Simulation summary

1. ZrMo2Se4Te2, neutral Te vacancy (next to 1 Mo and 2 Zr) in a sheet, 27-atom cell, from the pure elements: HSE (remark: doubtful: it includes the strain energy of another functional's geometry) formation enthalpy 1.68 eV
2. Sr2NiCu3Si2 (P3m1), neutral Si-on-Cu antisite (site 1 of 3), 32-atom cell, from the pure elements: HSE (remark: doubtful: it includes the strain energy of another functional's geometry) formation enthalpy 0.34 eV
3. Pd5Zn (P-62m), neutral Pd vacancy (VPd) (next to 9 Pd and 3 Zn), palladium-rich, 36 atoms/cell: SevenNet-0 (machine-learned potential) formation enthalpy 0.88 eV
4. InAl5As5Sb (Pm), neutral interstitial Sb (Sb_i), 24-atom cell, chemical potentials of the pure elements: PET-OMat-S+D3(BJ) (machine-learned potential) formation enthalpy 3.02 eV
5. ScAl2 (Cmmm), neutral Al vacancy, 72-atom cell, Al-rich: r²SCAN (remark: doubtful) formation enthalpy 1.57 eV
6. ScTi5N6 (C2/m), neutral N vacancy (VN) (site 1 of 2), 36-atom cell, chemical potentials of the pure elements: GGA-PBEsol formation enthalpy 2.90 eV
7. SrBi2Al2O7 (R32), neutral Bi vacancy, 48-atom cell, from the pure elements: DFT-LDA (remark: doubtful: it includes the strain energy of another functional's geometry) formation enthalpy 8.59 eV
8. AuAg2Sn (P4/mmm), neutral antisite Ag on the Au sublattice (AgAu), 32-atom cell, chemical potentials of the pure elements: PET-MAD-S 1.6 (machine-learned potential) formation enthalpy 0.14 eV
9. NaBe4As3 (R-3m), neutral O interstitial, 32-atom cell, from the pure elements: MACE-MPA-0 (machine-learned potential) formation enthalpy -2.31 eV
10. Ru4IrNiAl6 (P4mm), neutral Al vacancy (VAl) (site 5 of 6), 48-atom cell, chemical potentials of the pure elements: PET-OMAD-S (machine-learned potential) formation enthalpy 4.62 eV
11. In5Al2Sb7 (P1), neutral antisite Sb on the In sublattice (SbIn) (site 2 of 3), 42-atom cell, chemical potentials of the pure elements: GGA-PBEsol (remark: doubtful) formation enthalpy 1.25 eV
12. Pm2O3 (P-3m1), neutral interstitial Pm (Pm_i), oxygen-rich, 30 atoms/cell: r²SCAN formation enthalpy 14.85 eV
13. LaYPd4Al2 (P-6m2), neutral interstitial Pd (Pd_i), 32-atom cell, chemical potentials of the pure elements: GGA-PBEsol formation enthalpy -0.49 eV
14. MoTlOI4 (P1), neutral I-on-Tl antisite, 28-atom cell, from the pure elements: N12 (remark: not the ground state; doubtful: it includes the strain energy of another functional's geometry) formation enthalpy 1.91 eV
15. Sc2InGaO6 (R3), neutral In vacancy (VIn), 40-atom cell, chemical potentials of the pure elements: PET-OMat-S+D3(BJ) (machine-learned potential) formation enthalpy 7.69 eV
16. LiSnS2 (R-3m), neutral interstitial Li (Li_i), 28-atom cell, chemical potentials of the pure elements: MS2 (remark: doubtful: it includes the strain energy of another functional's geometry) formation enthalpy -1.53 eV
17. Ca4BiTe2I (I4/mmm), neutral interstitial H (H_i), 32-atom cell, chemical potentials of the pure elements: r²SCAN (remark: doubtful: it includes the strain energy of another functional's geometry) formation enthalpy 1.30 eV
18. HfZr3N2 (Cmmm), neutral interstitial H (H_i), 24-atom cell, chemical potentials of the pure elements: HSE (remark: doubtful: it includes the strain energy of another functional's geometry) formation enthalpy -0.59 eV
19. Rh9Co2Zn (P4/mmm), neutral Co vacancy, 48-atom cell, from the pure elements: r²SCAN+rVV10 (remark: doubtful: it includes the strain energy of another functional's geometry) formation enthalpy 2.06 eV
20. ThIrSi3 (I4mm), neutral Th vacancy (VTh), 25-atom cell, chemical potentials of the pure elements: GGA-PBEsol formation enthalpy 3.91 eV
21. CaMoO4 (I41/amd), neutral Ca vacancy (VCa), 48-atom cell, chemical potentials of the pure elements: r²SCAN formation enthalpy 12.57 eV
22. SrFeRhAs2 (I-4m2), neutral antisite As on the Fe sublattice (AsFe), 25-atom cell, chemical potentials of the pure elements: HSE (remark: doubtful: it includes the strain energy of another functional's geometry) formation enthalpy 0.35 eV
23. Ti5Se8 (C2/m), neutral Ti vacancy (VTi) (site 2 of 3), selenium-rich, 26 atoms/cell: GGA-PBEsol formation enthalpy 0.38 eV
24. Al7As6Sb (R3m), neutral As vacancy (VAs) (site 5 of 6), 42-atom cell, chemical potentials of the pure elements: PET-OMat-S+D3(BJ) (machine-learned potential) formation enthalpy 3.84 eV
25. VPt4Pd2 (C2/m), neutral antisite Pd on the Pt sublattice (Pd_Pt) (next to 4 Pd, 6 Pt and 2 V), 28-atom cell, chemical potentials of the pure elements: MACE-MPA-0 (machine-learned potential) formation enthalpy 0.09 eV
26. Y4Rh3Au (P4/mmm), neutral Au vacancy, 32-atom cell, from the pure elements: r²SCAN+SOC (remark: doubtful: it includes the strain energy of another functional's geometry) formation enthalpy 1.93 eV
27. Pb4S3Te (Pm), neutral interstitial Te (Te_i), 32-atom cell, chemical potentials of the pure elements: DFT-LDA (remark: doubtful: it includes the strain energy of another functional's geometry) formation enthalpy 1.07 eV
28. SnGe4 (C2/m), neutral Ge vacancy (VGe) (site 4 of 4), tin-rich, 30 atoms/cell: optB88-vdW (remark: doubtful: it includes the strain energy of another functional's geometry) formation enthalpy 1.66 eV
29. Ca2LaGa6 (P-31m), neutral Ga vacancy, 54-atom cell, from the pure elements: PET-OMat-S (machine-learned potential) formation enthalpy 1.64 eV
30. RhPd14Ag (Amm2), neutral antisite Ag on the Pd sublattice (AgPd) (site 3 of 7), 48-atom cell, chemical potentials of the pure elements: optPBE-vdW (remark: doubtful: it includes the strain energy of another functional's geometry) formation enthalpy 0.05 eV
31. MgCdZn5O7 (R3m), neutral O vacancy (VO) (site 2 of 7), 42-atom cell, chemical potentials of the pure elements: BEEF-vdW (remark: doubtful: it includes the strain energy of another functional's geometry) formation enthalpy 3.57 eV
32. Ge2SbS3 (P-1), neutral Ge vacancy (VGe) (3-fold site), 36-atom cell, chemical potentials of the pure elements: rVV10 formation enthalpy 1.29 eV